Calculated properties

* AgCZr$_{2}$ (R-3m): r²SCAN bare Drude plasma energy 3.33 eV, lowest principal unscreened plasma frequency 2.30 eV, lowest plasmon frequency 13.75 eV, −ε$_{1}$/ε$_{2}$ at 633 nm 0.25, total solar absorptance of an opaque surface 47 %, daylight transmission at 10 nm thickness 47 %
* AgAuTe (F-43m): r²SCAN total solar absorptance of an opaque surface 59 %, daylight transmission at 10 nm thickness 40 %, mean imaginary dielectric constant ε₂ due to interband transitions at wavelengths of 800 to 2500 nm 20
* AlCaGa$_{4}$ (P6/mmm): r²SCAN CIELAB lightness L* 89, color coordinate a* 1, CIELAB b* -4, C* value in CIELAB color space 4
* AuI$_{3}$Sr$_{3}$ (P2$_{1}$/m): r2SCAN+rVV10 shortest Sr–Au bond length 3.09 Å, shortest Sr–I bond length 3.26 Å